| Compound | Case | Functional | Remark | Result |
|---|---|---|---|---|
| interfacial Al_Ge or Al_Si defect in the Ge/Si(001) heterostructure | sheet concentration of 0.84×10¹⁴ atoms/cm² | r²SCAN | - | E(impurity at interface) − E(impurity in bulk Si) -0.58 eV; E(impurity at interface) − E(impurity in bulk Ge) 0.10 eV |
| BaZnOS(010)/HgI2(001) interface | - | r2SCAN+rVV10 | - | work per unit area to separate the interface into two free surfaces 0.19 J/m^2; shortest nearest-neighbor distance across the interface 3.34 angstrom; interface dipole Δ 0.27 eV |
| ZrSiSe(001) contact on BaMg2P2(0001) | - | r2SCAN+rVV10 with HSE06 band edges | this method failed a lab check: a barrier's change between two metals on one substrate | Schottky barrier to the conduction band 1.54 eV; Schottky barrier to the valence band 0.21 eV |
| Pd4Se(100)/AlAs(110) interface | - | r2SCAN+rVV10 | this method failed a lab check: work of separation | work per unit area to separate the interface into two free surfaces 2.29 J/m^2 |
| LaGa2/Si(111) Schottky junction | - | r²SCAN | - | interface energy 0.53 J/m^2 |
| YPd3/diamond(111) Schottky junction | - | r²SCAN | - | interface energy 3.58 J/m^2 |
| Pd(001) bonded to tugarinovite-type MoO2(−101) | - | r2SCAN+rVV10 | - | reversible work per unit area to separate the interface into two free surfaces 1.67 J/m^2; metal–substrate work of adhesion W_a (not exceeding 2σ_metal) 1.67 J/m^2; wetting angle 102 deg; metal–substrate distance 1.21 angstrom |
| CdRu deposited on a-Al2O3 | - | r²SCAN | a learned potential made the glass | separated-electrode WF 3.874 eV; work per unit area to separate the interface without relaxation 0.615 J/m^2 |
| Ti(0001) bonded to orthorhombic perovskite-type YAlO3(100) | - | r2SCAN+rVV10 | - | metal–substrate distance 1.30 angstrom |
| TiGa3/Ga2AsP(001) Schottky junction | - | r²SCAN | - | interface energy 0.98 J/m^2 |
| LiO(0001)/ZnSnP2(101) interface | - | r2SCAN+rVV10 | - | work per unit area to separate the interface into two free surfaces 0.98 J/m^2; shortest nearest-neighbor distance across the interface 1.56 angstrom; interface dipole Δ -1.06 eV |
| Au2Pb on BeTe(110) | - | r²SCAN | - | interface energy 0.51 J/m^2 |